Simulation summary

| compound | symmetry | functional | shear modulus [GPa] | Young's modulus [GPa] |
|---|---|---|---|---|
| trigonal cesium thallium tungsten oxide CsTlW<sub>2</sub>O<sub>8</sub> | P-3 | r2SCAN+U | 11 | 26 |